DFT results

compound; space group; system; theory; result
NbFePt2; P4/mmm; on the lattice of NbZnPt2; r²SCAN; lowest optical phonon frequency at Γ (imaginary shown as negative) 72.82 cm^-1
cubic CuY3N; Pm-3m, #221; -; r²SCAN; lowest optical phonon frequency at Γ (imaginary shown as negative) 60.36 cm^-1
Li2TaNbO6; Amm2; -; r²SCAN; "lowest optical phonon frequency at Γ (imaginary shown as negative) 60.76 cm^-1; Tr(κL)/3 at 300 K 4.667 W/m·K; mean phonon thermal conductivity κph at 300 K, excluding phonon-isotope scattering 4.711 W/m·K"
Sr2Cu2CdO2S2; I4/mmm; -; PBEsol; lowest optical phonon frequency at Γ (imaginary shown as negative) -50.05 cm^-1
rhombohedral In2Ga2Al3P7; R3m, #160; -; PBEsol; lowest optical phonon frequency at Γ (imaginary shown as negative) 38.88 cm^-1
rhombohedral MgSc2Se; R-3m, #166; -; MACE-MPA-0 (machine-learned potential); lowest optical phonon frequency at Γ (imaginary shown as negative) 135.4 cm^-1
tetragonal YAuNiGe2; I-4m2, #119; -; PBEsol; "lowest optical phonon frequency at Γ (imaginary shown as negative) 44.81 cm^-1; ab-plane electron-phonon resistivity at 300 K 29.67 micro-ohm cm; phonon-induced electrical resistivity in the c direction at 300 K 13.11 micro-ohm cm; λep 0.440; conduction-electron mean free path at 300 K 6.733 nm"
monoclinic Cu2Ag5; C2/m, #12; at the lattice parameters of Pt2Ag5; PBEsol; lowest optical phonon frequency at Γ (imaginary shown as negative) 64.52 cm^-1